Relaxed structures from a DFT study of these cases:
- the sublimation Ga2(C12H26N2O2)2(Me)2(s) → Ga2(C12H26N2O2)2(Me)2(g) (C12H26N2O2 has SMILES CN(C)CCN(CC(C)(C)[O-])CC(C)(C)[O-]); molecular crystal, hypothetical packing copied from the Al analogue
- the sublimation 1/2 Ga2(C12H26N2O2)2(Me)2(s) → GaC13H29N2O2(g) (C12H26N2O2 has SMILES CN(C)CCN(CC(C)(C)[O-])CC(C)(C)[O-]); molecular crystal, hypothetical packing copied from the Al analogue
- solid Ga2(C12H26N2O2)2(Me)2 (C12H26N2O2 has SMILES CN(C)CCN(CC(C)(C)[O-])CC(C)(C)[O-]); molecular crystal, hypothetical packing copied from the Al analogue
- gaseous Ga2(C12H26N2O2)2(Me)2 (C12H26N2O2 has SMILES CN(C)CCN(CC(C)(C)[O-])CC(C)(C)[O-]); hypothetical packing copied from the Al analogue
- gaseous GaC13H29N2O2, the monomer of Ga2(C12H26N2O2)2(Me)2 (C12H26N2O2 has SMILES CN(C)CCN(CC(C)(C)[O-])CC(C)(C)[O-]); hypothetical packing copied from the Al analogue

They can include metastable forms, forms that only their symmetry keeps from distorting, and reference structures, such as a clean host or a free molecule. Many lattices were held, and may come from another functional.

The crystal (GaC13H29N2O2), relaxed in rev-vdW-DF2 with the lattice free:
{"group": "P2_1/c", "cell": {"a": 8.243, "b": 15.145, "c": 12.809, "beta": 102.51}, "sites": [["C", "4e", 0.0117, 0.1145, 0.8579], ["C", "4e", 0.1106, 0.7475, 0.3827], ["C", "4e", 0.1703, 0.083, 0.3363], ["C", "4e", 0.1727, 0.5102, 0.4321], ["C", "4e", 0.1831, 0.6463, 0.0352], ["C", "4e", 0.2512, 0.6974, 0.9502], ["C", "4e", 0.2951, 0.0906, 0.6353], ["C", "4e", 0.3049, 0.1316, 0.9373], ["C", "4e", 0.3069, 0.2257, 0.9814], ["C", "4e", 0.3541, 0.0926, 0.3323], ["C", "4e", 0.3806, 0.0579, 0.2251], ["C", "4e", 0.3926, 0.7377, 0.4991], ["C", "4e", 0.4163, 0.1894, 0.3471], ["Ga", "4e", 0.4815, 0.0889, 0.5617], ["H", "4e", 0.0072, 0.6862, 0.6373], ["H", "4e", 0.0073, 0.7088, 0.8461], ["H", "4e", 0.0306, 0.0991, 0.7765], ["H", "4e", 0.0569, 0.5446, 0.4372], ["H", "4e", 0.0629, 0.698, 0.4318], ["H", "4e", 0.0787, 0.6047, 0.9946], ["H", "4e", 0.0897, 0.1207, 0.2715], ["H", "4e", 0.1032, 0.5815, 0.6329], ["H", "4e", 0.1362, 0.0126, 0.3281], ["H", "4e", 0.1375, 0.6914, 0.0903], ["H", "4e", 0.1473, 0.106, 0.4132], ["H", "4e", 0.1552, 0.7133, 0.3183], ["H", "4e", 0.1894, 0.2403, 0.4476], ["H", "4e", 0.1902, 0.0524, 0.589], ["H", "4e", 0.2046, 0.5288, 0.3547], ["H", "4e", 0.2513, 0.1574, 0.648], ["H", "4e", 0.2731, 0.5337, 0.4977], ["H", "4e", 0.2779, 0.6026, 0.0822], ["H", "4e", 0.2975, 0.0918, 0.1579], ["H", "4e", 0.3177, 0.2228, 0.0687], ["H", "4e", 0.3264, 0.1327, 0.8545], ["H", "4e", 0.327, 0.2334, 0.2946], ["H", "4e", 0.3351, 0.0583, 0.7134], ["H", "4e", 0.3511, 0.5132, 0.7184], ["H", "4e", 0.3566, 0.696, 0.5615], ["H", "4e", 0.4086, 0.6942, 0.433], ["H", "4e", 0.4086, 0.0938, 0.9862], ["H", "4e", 0.4651, 0.6941, 0.1789], ["H", "4e", 0.4894, 0.5672, 0.282], ["N", "4e", 0.151, 0.0849, 0.9417], ["N", "4e", 0.4447, 0.2189, 0.4602], ["O", "4e", 0.3108, 0.6379, 0.8813], ["O", "4e", 0.4539, 0.043, 0.4175]]}

A free molecule (26 C, 2 Ga, 58 H, 4 N and 4 O atoms), relaxed in rev-vdW-DF2:
94
pbc="F F F"
H -5.659 2.284 4.18
H -3.967 1.794 4.516
H -4.82 2.85 5.662
H -4.685 5.827 3.604
H -5.249 5.126 5.144
H -6.101 4.722 3.62
H 5.659 -2.284 -4.18
H 3.967 -1.794 -4.516
H 4.82 -2.85 -5.662
H 4.685 -5.827 -3.604
H 5.249 -5.126 -5.144
H 6.101 -4.722 -3.62
H -0.677 5.243 -1.106
H -2.031 4.938 -2.242
H -0.369 4.439 -2.668
H -1.024 2.122 -3.061
H -2.741 2.456 -2.688
H -1.858 1.149 -1.832
H 0.677 -5.243 1.106
H 2.031 -4.938 2.242
H 0.369 -4.439 2.668
H 1.024 -2.122 3.061
H 2.741 -2.456 2.688
H 1.858 -1.149 1.832
H -3.357 -1.082 -0.998
H -4.292 -1.412 0.491
H -2.777 -2.303 0.177
H -1.791 -1.642 2.309
H -3.266 -0.742 2.8
H -1.66 0.053 2.822
H 3.357 1.082 0.998
H 4.292 1.412 -0.491
H 2.777 2.303 -0.177
H 1.791 1.642 -2.309
H 3.266 0.742 -2.8
H 1.66 -0.053 -2.822
H -3.821 4.521 1.984
H -4.741 3 2.014
H 3.821 -4.521 -1.984
H 4.741 -3 -2.014
H -2.541 1.937 3.025
H -1.746 3.456 2.6
H 2.541 -1.937 -3.025
H 1.746 -3.456 -2.6
H -3.338 3.527 -0.443
H -2.013 4.265 0.5
H 3.338 -3.527 0.443
H 2.013 -4.265 -0.5
H -3.499 1.196 -0.416
H -4.118 1.122 1.246
H 3.499 -1.196 0.416
H 4.118 -1.122 -1.246
H 1.49 2.472 2.357
H 1.152 0.777 2.8
H -0.02 2.058 3.201
H -1.49 -2.472 -2.357
H -1.152 -0.777 -2.8
H 0.02 -2.058 -3.201
O -0.055 2.748 -0.638
O 0.055 -2.748 0.638
N -4.178 3.809 3.908
N 4.178 -3.809 -3.908
O -1.196 -0.108 0.201
O 1.196 0.108 -0.201
C -4.68 2.626 4.594
C -5.101 4.923 4.073
C 4.68 -2.626 -4.594
C 5.101 -4.923 -4.073
C -1.087 4.533 -1.84
C -1.771 2.16 -2.251
C 1.087 -4.533 1.84
C 1.771 -2.16 2.251
C -3.276 -1.327 0.072
C -2.296 -0.664 2.28
C 3.276 1.327 -0.072
C 2.296 0.664 -2.28
C -3.897 3.55 2.498
C 3.897 -3.55 -2.498
C -1.294 3.162 -1.185
C 1.294 -3.162 1.185
C -2.477 -0.253 0.812
C 2.477 0.253 -0.812
C -2.576 2.786 2.328
C 2.576 -2.786 -2.328
C -2.322 3.353 -0.036
C 2.322 -3.353 0.036
C -3.196 1.109 0.637
C 3.196 -1.109 -0.637
C 0.698 1.713 2.445
C -0.698 -1.713 -2.445
N -2.325 2.261 0.966
N 2.325 -2.261 -0.966
Ga -0.117 1.435 0.673
Ga 0.117 -1.435 -0.673

A free molecule (26 C, 2 Ga, 58 H, 4 N and 4 O atoms), relaxed in rev-vdW-DF2:
94
pbc="F F F"
H -4.404 5.015 -3.848
H -4.947 3.376 -3.362
H -5.484 4.794 -2.431
H -2.321 5.355 -0.763
H -4.009 5.909 -0.946
H -2.817 6.245 -2.243
H 4.409 -1.868 6.243
H 4.606 -3.579 5.745
H 2.978 -2.929 6.134
H 5.724 -2.69 3.618
H 4.831 -1.461 2.668
H 5.449 -1.045 4.281
H 1.756 3.543 -3.612
H 2.143 2.348 -4.892
H 3.071 2.365 -3.365
H 2.602 0.013 -2.878
H 1.684 -0.181 -4.399
H 0.948 -0.63 -2.827
H -2.187 -3.242 4.234
H -3.209 -3.145 2.771
H -1.876 -4.327 2.84
H -2.791 -0.765 2.49
H -1.738 -0.671 3.932
H -1.155 -0.096 2.336
H -1.09 -2.732 -2.947
H -2.872 -2.692 -3.07
H -2.097 -3.08 -1.508
H -4.195 -0.822 -1.878
H -3.303 0.391 -0.91
H -3.345 -1.301 -0.372
H 0.619 1.997 2.379
H 2.392 2.075 2.595
H 1.667 2.525 1.027
H 3.119 -0.788 0.201
H 3.01 0.929 -0.232
H 3.897 0.437 1.25
H -1.497 3.637 -2.041
H -2.047 4.227 -3.63
H 3.766 -4.14 3.287
H 2.27 -3.727 4.149
H -3 2.111 -4.195
H -3.411 1.77 -2.497
H 3.217 -2.346 1.566
H 2.151 -3.746 1.636
H -0.328 1.312 -4.845
H -0.414 2.842 -3.947
H 0.259 -2.268 4.12
H 0.318 -3.65 2.99
H -1.002 -0.592 -3.885
H -2.728 -0.165 -3.945
H 0.78 -0.174 3.257
H 2.516 -0.52 3.238
H -2.534 2.602 -0.203
H -1.049 3.181 0.596
H -1.874 1.721 1.203
H 1.155 -4.012 -0.665
H 1.061 -2.843 -2.006
H 2.395 -2.741 -0.838
O 0.989 1.859 -1.779
O -1.252 -2.473 1.102
N -3.498 4.215 -2.076
N 3.736 -2.258 4.291
O -0.879 -0.7 -1.213
O 0.608 0.077 0.548
C -4.635 4.357 -2.976
C -3.142 5.496 -1.482
C 3.944 -2.683 5.669
C 4.995 -1.848 3.684
C 2.072 2.506 -3.803
C 1.602 0.093 -3.333
C -2.183 -3.311 3.133
C -1.753 -0.863 2.845
C -2.016 -2.462 -2.416
C -3.298 -0.652 -1.259
C 1.587 1.835 1.882
C 3.02 0.226 0.615
C -2.346 3.616 -2.743
C 3.063 -3.299 3.516
C 1.084 1.53 -3.155
C -1.245 -2.275 2.504
C -2.015 -0.981 -2.033
C 1.711 0.388 1.4
C -2.62 2.162 -3.153
C 2.455 -2.84 2.185
C -0.302 1.755 -3.83
C 0.183 -2.557 3.053
C -1.82 -0.132 -3.311
C 1.599 -0.549 2.627
C -1.608 2.281 0.295
C 1.323 -2.961 -0.946
N -1.444 1.272 -3.019
N 1.271 -1.95 2.254
Ga -0.456 1.158 -0.843
Ga 0.199 -1.781 0.168

A free molecule (13 C, 1 Ga, 29 H, 2 N and 2 O atoms), relaxed in rev-vdW-DF2:
47
pbc="F F F"
H 2.047 3.808 0.002
H 2.646 2.336 0.831
H 3.781 3.355 -0.077
H 2.649 2.35 -3.367
H 3.771 3.389 -2.451
H 2.035 3.821 -2.54
H -1.006 -2.68 -3.2
H -2.492 -1.682 -3.336
H -2.576 -3.341 -2.677
H -3.679 -2.573 -0.671
H -3.633 -0.84 -1.103
H -2.942 -1.421 0.455
H -3.135 0.281 2.444
H -2.145 1.664 3.011
H -2.246 0.168 3.985
H 0.209 -0.102 4.024
H 0.458 1.393 3.072
H 1.174 -0.158 2.541
H 1.003 1.222 -2.321
H 0.424 2.247 -0.99
H 1.645 0.53 0.597
H 1.839 -0.492 -0.835
H -1.397 0.218 -1.8
H -0.034 -0.892 -2.132
H -1.996 0.56 0.4
H -0.6 1.588 0.791
H 1.911 -3.788 0.591
H 1.573 -3.48 2.322
H 2.437 -2.262 1.355
O -0.989 -2.907 -0.589
O -1.169 -1.439 2.156
N 2.541 2.159 -1.276
C 2.759 2.952 -0.072
C 2.754 2.972 -2.466
C -1.964 -2.429 -2.719
C -3.075 -1.655 -0.61
C -2.204 0.564 2.959
C 0.289 0.305 3.006
C 1.225 1.527 -1.287
C -1.723 -1.916 -1.295
C -0.998 -0.034 2.231
C 1.208 0.289 -0.382
C -0.829 -0.646 -1.41
C -0.968 0.549 0.787
C 1.639 -3.019 1.326
N -0.141 -0.288 -0.135
Ga -0.075 -2.202 0.853

A free molecule (13 C, 1 Ga, 29 H, 2 N and 2 O atoms), relaxed in rev-vdW-DF2:
47
pbc="F F F"
H -1.071 3.208 3.599
H 0.571 2.576 3.243
H 0.012 4.084 2.472
H -2.217 2.483 0.107
H -1.565 4.023 0.707
H -2.777 3.128 1.683
H 3.185 -2.145 2.186
H 3.113 -3.646 1.22
H 1.759 -3.229 2.302
H 3.533 -2.441 -0.821
H 3.561 -0.818 -0.076
H 2.45 -1.185 -1.444
H 1.994 0.832 -3.016
H 0.872 2.228 -2.971
H 0.683 0.959 -4.217
H -1.665 0.513 -3.593
H -1.625 1.802 -2.352
H -2.143 0.141 -1.929
H -2.116 0.952 2.628
H -0.382 0.595 2.749
H -2.036 0.339 0.164
H -1.735 -0.96 1.321
H 1.618 -0.104 1.447
H 0.46 -1.373 1.944
H 1.52 0.638 -0.721
H 0.08 1.63 -0.442
H -2.296 -3.609 -0.305
H -2.174 -3.636 -2.085
H -2.942 -2.251 -1.279
O 0.951 -2.987 -0.183
O 0.218 -1.041 -2.516
N -0.792 2.321 1.662
C -0.3 3.083 2.803
C -1.894 3.018 1.012
C 2.516 -2.813 1.619
C 2.908 -1.584 -0.529
C 0.95 1.145 -3.166
C -1.439 0.73 -2.538
C -1.154 0.962 2.055
C 1.836 -2.077 0.458
C 0.023 0.341 -2.251
C -1.31 -0.032 0.901
C 0.983 -0.931 1.081
C 0.424 0.642 -0.78
C -2.131 -2.989 -1.197
N -0.071 -0.412 0.164
Ga -0.383 -2.111 -1.115

A free molecule (13 C, 1 Ga, 29 H, 2 N and 2 O atoms), relaxed in rev-vdW-DF2:
47
pbc="F F F"
H -1.893 -3.299 1.116
H -1.582 -1.62 1.702
H -2.951 -1.929 0.627
H -1.021 -2.394 -2.391
H -2.656 -2.347 -1.676
H -1.585 -3.754 -1.357
H 3.785 -0.228 -1.904
H 2.527 -0.5 -3.145
H 2.55 -1.481 -1.658
H 2.23 1.986 -3.015
H 3.273 2.216 -1.579
H 1.562 2.741 -1.547
H 0.553 3.375 1.91
H -1.039 3.626 1.132
H 0.255 2.811 0.237
H -2.283 2.561 2.912
H -0.81 2.208 3.862
H -1.942 0.889 3.424
H 0.829 -2.206 -1.094
H 0.377 -3.45 0.109
H 2.111 -1.864 0.949
H 0.654 -1.9 1.954
H 1.975 1.595 0.516
H 2.945 0.113 0.422
H 1.239 1.04 2.608
H -0.027 -0.203 2.728
H -2.4 -0.085 -2.964
H -2.741 1.477 -2.181
H -3.519 0.007 -1.564
O 0.477 0.354 -1.811
O -1.629 1.029 0.83
N -1.076 -1.955 -0.328
C -1.918 -2.224 0.852
C -1.618 -2.659 -1.507
C 2.722 -0.473 -2.063
C 2.251 1.967 -1.915
C -0.195 2.927 1.233
C -1.482 1.826 3.074
C 0.329 -2.367 -0.13
C 1.81 0.583 -1.411
C -0.728 1.583 1.761
C 1.039 -1.58 0.973
C 1.964 0.559 0.153
C 0.405 0.556 2.058
C -2.587 0.403 -1.997
N 0.879 -0.13 0.852
Ga -1.058 0.217 -0.756
